Calculated properties

Within HSE06, Ge substituting for Te in 2H-WTe2 (space group P63/mmc) (1 in 16) (remark: doubtful: it includes the strain energy of another functional's geometry) is found to have a substitution energy of 1.84 eV. Within MACE-MPA-0 (machine-learned potential), Hf₂BC₃ (space group No. 44) is found to have a bulk modulus B of 252 GPa. The (112̄0) surface of V-Ru-Ga compound V₃Ru₃Ga₂ (space group No. 160) (6.3 Å thick layer) was studied in HSE06, where its calculated band gap E_g equals 0.00 eV. Within GAM, V_Sb⁰ (5-fold site) in a sheet of BiSb₂GaSe₆ (supercell of 20 atoms) (remark: doubtful) is found to have an ionization energy of 5.29 eV. V_Si⁰ (site 3 of 9) in Si (space group No. 11) (36-atom cell, μ_i = μ_i(pure element)) was studied in r2SCAN (remark: doubtful: the cell, or its vacuum, may be too small for this result), where its defect formation enthalpy ΔH_f equals 3.11 eV. The (100) surface of Sr4SbTe2Cl (space group I4/mmm) (9.8 Å film) was studied in r2SCAN, where its electron affinity equals 2.21 eV. Within EAM (force field), the (0001) surface of Ta-Mo compound Ta₃Mo₄ (space group No. 166) (13.0 Å thick layer) is found to have an E_surf of 2.68 J/m^2. Within r2SCAN, YAgCuIn (space group F-43m) is found to have an electronic density of states near the Fermi level (within about 0.4 eV) of 0.342 states/eV per atom. In₄Al₄AsP₅Sb₂ (space group No. 1) was studied in r2SCAN, where its cell volume per atom equals 25.2 Å3/atom. LaOH (space group No. 166) was studied in HSE06, where its calculated maximum gap around the Fermi energy equals 4.145 eV and its calculated E_gap (HOMO-LUMO) equals 4.145 eV. Within PBEsol, Zr_Si⁰ (next to 6 Sc and 3 Zr) in scandium zirconium silicide ScZrSi (space group No. 189) (27-atom cell, μ_i = μ_i(pure element)) is found to have a defect formation enthalpy ΔH_f of 3.32 eV. The (100) surface of W-Ir-Rh compound W₂IrRh (space group No. 139) (9.7 Å thick layer) was studied in LDA (remark: doubtful: it includes the strain energy of another functional's geometry), where its E_surf equals 3.78 J/m^2.